DFT results

methylated amorphous SiO2 with 2.8 × 10¹⁴ Si-CH3/cm² and 1.4 × 10¹⁴ OH/cm² (SiOCH model), reaction O-H* + Ru(tmm)(CO)3 → O-Ru(CO)3(tmm·H)* (Ru(tmm)(CO)3 = tricarbonyl(trimethylenemethane)ruthenium) at a full inhibitor layer of HCOOH (bound by HCOOH + OH* → CHO2* + H2O; 1.4 per nm²), less one molecule per cell,, lateral cell area 1.45 nm², under 10 Pa of gas by transition-state theory on optB88-vdW//r2SCAN+rVV10 (remark: not checked against measurements; one patch of a glass that a learned potential made; the slab may have a lower form; with estimated vibrations) -> log10 of the rate constant of the reaction from the adsorbed state in s⁻¹ (250 °C) -11.3